Computed values

transfer of CH2CHCHCH2 from adsorbed Rh(CH2CHCHCH2) to the Rh(100) surface, leaving a Rh adatom was studied in rev-vdW-DF2, where its stretched Rh-C bond length in the TS geometry (bond breaking) equals 3.21 Å, its absolute value of the transition-state imaginary frequency, frozen slab equals 88 cm⁻¹, its net Bader charge on the adsorbate in the activated complex equals -0.21 e and its ZPE correction to the forward barrier equals -0.01 eV.
Rh(CH2CHCH2)(CH2CHCH)* → Rh(CH2CHCH2)* + CH2CHCH* over RhAl(110) terminated by Al and Rh, I precoverage 3.0 nm⁻² (1.01 nm² cell) was studied in rev-vdW-DF2 (remark: the barrier may be too high, as the path starts above the reactants' lowest state; the saddle has no imaginary mode on a rigid slab; the barrier may be too low, as DFT didn't follow the whole path), where its stretched Rh-C bond length in the TS geometry (bond breaking) equals 2.88 Å, its net Bader charge on the adsorbate in the activated complex equals -1.51 e and its ZPE correction to the forward barrier equals -0.06 eV.